DFT results

Calculations on monoclinic Y3Pd2Pt in P21/m, #11 with r²SCAN yield an elastic constant (C46) of 1.2 GPa.
Calculations on orthorhombic BaCu2GeSe4 in I222, #23 with r²SCAN+rVV10 yield a density of 5.35 g/cm³. When BaCu2GeSe4 (trigonal, P31) is measured, the density is 5.451 g/cm³ (from X-ray cell).
With r²SCAN+rVV10, we obtain for orthorhombic LiTlPm2S4 in Cmcm, #63 (remark: 4f levels left out) an energy above hull of 17 meV/atom, a density of 5.28 g/cm³ and a formation energy with spin-orbit coupling of -1.852 eV/atom.
Calculations on monoclinic Na2Zn3SnP4 in Cm, #8 with r²SCAN yield an electron mass (along b) of 0.11 m_e, an electron mass (at 7° from c) of 0.17 m_e and an electron mass (at 7° from the normal to the bc plane) of 1.2 m_e.
Calculations on orthorhombic SrLa2Pd4As4 in Pmmm, #47 with r²SCAN yield an interband ε2 (3 eV) of 13 and an interband ε2 (5 eV) of 7.6.
Calculations on Pd8Au2In in C2/m with r²SCAN yield a plasma frequency of 4.32 eV, a rms Fermi velocity of 3.85 ×10⁵ m/s, a resistivity times mean free path of 12.9 ×10⁻¹⁶ Ω m², a lowest plasma frequency of 3.87 eV, a highest plasma frequency of 4.80 eV and a resistivity times mean free path along best axis of 11.9 ×10⁻¹⁶ Ω m².
With r²SCAN, we obtain for orthorhombic MgInSn3 in Ama2, #40 a bulk modulus of 39 GPa.
Calculations on tetragonal La5AuTe4 in I4/m, #87 with r²SCAN+rVV10 yield a wavelength (dip in reflectance) of 540 nm and a reflectance (dip in reflectance) of 18 %.
With r²SCAN, we obtain for orthorhombic Ba2Au5Al5 in Amm2, #38 a reflectance (450 nm) of 55 %, a reflectance (550 nm) of 54 %, a reflectance (633 nm) of 56 % and a reflectance (650 nm) of 56 %.
With r²SCAN, we obtain for Ca3SeF3 in R-3 a distance to the next valence band of 2.76 eV.
With r²SCAN+rVV10, we obtain for orthorhombic Rb2LiPbCl5 in Cmc21, #36 an electrons per atom (filled shells, Rb 4p) of 6.0, a band centre from the valence band top (filled shells, Rb 4p) of -8.63 eV, an electrons per atom (filled shells, Pb 6s) of 2.0, a band centre from the valence band top (filled shells, Pb 6s) of -5.79 eV, an electrons per atom (filled shells, Pb 6p) of 1.3 and an electrons per atom (filled shells, Cl 3p) of 5.7.
Calculations on monoclinic Tl3Ca2CeSe6 in C2/m, #12 with r²SCAN+rVV10 yield a mean interband ε2 from 800 to 2500 nm of 5.5.
Calculations on tetragonal V2Pt9In in P4/mmm, #123 with r²SCAN with spin–orbit coupling yield a magnetic anisotropy constant of 2.49 MJ/m³ and a magnetic anisotropy energy of 1.4 meV per magnetic atom.
Calculations on Hf4Ni2S in C2/m with r²SCAN yield a volume of 18 Å³ per atom.
Calculations on monoclinic Rb2CeSnS4 in P2/m, #10 with r²SCAN+rVV10 yield a nearest neighbours (Ce–S) of 2.71 Å, a nearest neighbours (Sn–S) of 2.87 Å and a nearest neighbours (Rb–S) of 3.27 Å.
With r²SCAN, we obtain for orthorhombic Sr3In9Ge2 in Immm, #71 a volume of 27 Å³ per atom.